First-principles data

We ran r2SCAN on Al4InRhY [P4/mmm] and found that its interband contribution to ε2 at 3 eV is 18 and its interband contribution to ε2 at 5 eV is 11.
When Na2RhSr6 [Fm-3m] is calculated with r2SCAN, the interband contribution to ε2 at 3 eV is 3.2 and the interband contribution to ε2 at 5 eV is 1.2.